Simulation summary

| compound | space group | method | remark | average electron effective mass [m_e] |
|---|---|---|---|---|
| scandium(III) telluride (Sc2Te3) | R-3m | vdW-DF-cx | doubtful: the gap is so narrow that the bands may be inverted | 0.36 |